First-principles data

SrPF [Cmcm] | PBEsol (remark: doubtful: it relaxed to a cell whose proportions differ from the given one's by over 8%) | electronic DOS in a window of about ±0.4 eV centered on the Fermi energy 0.148 states/eV per atom